Computed values

Crystal & Space group & Case & Theory & Remark & Result & lab value \\
\hline
Pt5Se9Te & Cm & - & BEEF-vdW & doubtful: it includes the strain energy of another functional's geometry & E$_{form}$ -0.3 eV per atom & - \\
In$_{3}$BiS$_{6}$ & P2$_{1}$/m, monoclinic & - & PBEsol & - & average volume per atom 23 Å^3/atom & - \\
tetragonal spinel V$_{2}$MnO$_{4}$ & I4$_{1}$/amd, tetragonal & titanium dopant on a vanadium site ($\mathrm{Ti_{V}}$), 1-in-8 replacement & HSE06 & not the ground state & density of states within about 0.4 eV of the Fermi energy 0.005 states/eV per atom; total spin moment per cell 35 μ_B; maximum local spin moment 4.259 μ_B & - \\
Ruddlesden–Popper V$_{2}$Sr$_{3}$O$_{7}$ & I4/mmm, tetragonal & arsenic dopant on an oxygen site ($\mathrm{As_{O}}$) (site 2 of 3), 1-in-28 replacement & r2SCAN & doubtful: the cells may be in different spin or electronic states, so their differences needn't come from the stated change & lattice parameter along the a axis 3.857 Å; cell length c 20.70 Å; relative change in mean atomic volume 4.689 % & - \\
Ti$_{5}$P$_{3}$ & P6$_{3}$/mcm, hexagonal & neutral phosphorus vacancy ($\mathrm{V_{P}}$), in the phosphorus-rich limit, using a cell of 32 atoms & HSE06 & doubtful: it includes the strain energy of another functional's geometry & defect formation energy 4.2 eV & - \\
Pb2Si7C & Cm & - & HSE06 & - & calculated electronic band gap 0.0 eV & - \\
Mg2RhSi & P63/mmc & - & PBEsol & - & E$_{form}$ -0.6 eV per atom & - \\
BiIn3Se6 & P21/m & (010) surface, 4.1 Å film & HSE06 & - & electron affinity (EA) 3.9 eV & - \\
InAgMg$_{2}$S$_{4}$ & Cm, monoclinic & neutral magnesium vacancy ($\mathrm{V_{Mg}}$) (site 2 of 2), 32-atom cell, chemical potentials of the pure elements & r2SCAN & - & defect formation energy 5.2 eV & - \\
Ta3Nb2C5 & Immm & (001) surface, 15.7 Å film & r2SCAN & - & avg. NN distance r$_{NN}$ 2.186 Å; distance between the top and bottom atomic planes of the slab 14.24 Å; minimum interatomic distance 2.089 Å & - \\
AlCuNiTi & - & (110) surface slab, thickness t ≈ 8 Å & HSEsol & - & density of states within about 0.2 eV of the Fermi energy 0.364 states/eV per atom & - \\
Sc2Co3Ga & P63/mmc & - & PBEsol & - & E$_{form}$ -0.5 eV per atom & - \\
BaFeRhP2 & I-4m2 & (100) surface, 5.8 Å film & r2SCAN & - & avg. NN distance r$_{NN}$ 2.454 Å; distance between the top and bottom atomic planes of the slab 4.117 Å; minimum interatomic distance 2.193 Å & - \\
SnGaMg$_{14}$ & Amm2, orthorhombic & neutral gallium on the magnesium site ($\mathrm{Ga_{Mg}}$) (site 2 of 7), 32-atom cell, chemical potentials of the pure elements & LDA & doubtful: it includes the strain energy of another functional's geometry & defect formation energy 0.0 eV & - \\
AlPt$_{2}$Y & P6$_{3}$/mmc, hexagonal & - & PBEsol & - & density of states within about 0.2 eV of the Fermi energy 0.502 states/eV per atom & - \\
MgGa2GeN4 & I-42m & (100) surface, 6.9 Å film & PBEsol+D3 & - & work function φ 5.6 eV & - \\
In$_{3}$Sr$_{7}$O$_{2}$ & P2/m, monoclinic & germanium dopant on an indium site ($\mathrm{Ge_{In}}$) (next to 2 In and 10 Sr), 1-in-6 replacement & MS-B86bl & - & density of states within about 0.4 eV of the Fermi energy 0.351 states/eV per atom & - \\
Al$_{2}$InP$_{2}$As & Imm2, orthorhombic & - & GFN1-xTB (tight binding) & - & G$_{VRH}$ 25.57 GPa; modulus of elasticity (Hill average) 68.17 GPa; Poisson's ratio (Voigt–Reuss–Hill average) 0.333; speed of sound (longitudinal, polycrystalline) 5.284 km/s; polycrystalline shear wave velocity 2.643 km/s; θ$_{D}$ from elastic constants 309.9 K & - \\
Cu2SnCl6 & R-3 & sheet, 1 layer & HSE06+BSE & - & binding energy E$_{b}$ of the lowest-energy direct exciton 1.231 eV; lowest bright exciton energy 1.375 eV & - \\
Sc6CuAuAl4 & I4/mmm & - & r2SCAN & - & bulk modulus B 88 GPa & - \\
IrZrY & P31m, trigonal & neutral interstitial iridium ($\mathrm{Ir_{i}}$), 27-atom cell, chemical potentials of the pure elements & PBEsol & - & defect formation energy 1.1 eV & - \\
SnIn$_{3}$Au$_{2}$ & P$\bar{4}$m2, tetragonal & neutral indium vacancy ($\mathrm{V_{In}}$) (site 3 of 3), 24-atom supercell & r2SCAN & - & density of states within about 0.4 eV of the Fermi energy 0.329 states/eV per atom & - \\
Zn6SiGe2O12 & P1 & - & r²SCAN+D3(BJ) & - & harmonic average of the effective mass of holes over crystal directions 3.263 m_0; maximum phonon frequency at Γ (simulation cell) 938.1 cm-1; energy of mixing ΔE$_{mix}$ (reference states: Zn$_{2}$SiO$_{4}$ and Zn$_{2}$GeO$_{4}$, both in space group R$\bar{3}$) 2.971 meV atom⁻¹ & - \\
CuNi$_{4}$ & I4/m, tetragonal & (110) face, 11.7 Å thick film & EAM (force field) & - & surface energy 2.2 J/m2 & - \\
YSeO$_{3}$F & P2$_{1}$/c, monoclinic & (001) face, 3.5 Å thick film & r2SCAN & - & surface energy 0.4 J/m2 & - \\
wurtzite gallium arsenide & P6$_{3}$mc, hexagonal & calcium dopant on a gallium site ($\mathrm{Ca_{Ga}}$), 1-in-18 replacement & HSE06 & - & calculated maximum gap around the Fermi energy 0.962 eV; calculated HOMO-LUMO gap 0.000 eV & undoped GaAs (phase not stated): band gap 1.43 eV (near room temperature) \\
6H-zinc sulphide & - & chromium dopant on a zinc site ($\mathrm{Cr_{Zn}}$) (site 3 of 3), 1-in-18 replacement & r2SCAN & - & total spin moment per cell 4 μ_B; maximum local spin moment 3.469 μ_B & - \\
Sc$_{2}$C$_{3}$N$_{6}$ & R$\bar{3}$c, rhombohedral & lead dopant on a scandium site ($\mathrm{Pb_{Sc}}$), 1-in-8 replacement & HSE06 & - & calculated maximum gap around the Fermi energy 2.705 eV; calculated HOMO-LUMO gap 0.690 eV; total spin moment per cell 1 μ_B; maximum local spin moment 0.186 μ_B & - \\
Ni$_{7}$Ta & P$\bar{6}$m2, hexagonal & neutral nickel vacancy ($\mathrm{V_{Ni}}$) (site 2 of 3), in the tantalum-rich limit, using a cell of 24 atoms & PET-OMAD-S (machine-learned potential) & - & defect formation energy 1.5 eV & - \\
rubidium tetrachlorochromate(II) & I4/mmm, tetragonal & (100) face, 9.9 Å thick film & SevenNet-0 (machine-learned potential) & - & surface energy 0.2 J/m2 & - \\
ordered ZnS$_{0.8}$Te$_{0.2}$ & I$\bar{4}$, tetragonal & - & PBEsol & - & average volume per atom 21 Å^3/atom & - \\
AlPt$_{5}$ & C2/m, monoclinic & (100) face, 11.5 Å thick film & PBEsol & - & density of states within about 0.2 eV of the Fermi energy 0.814 states/eV per atom & - \\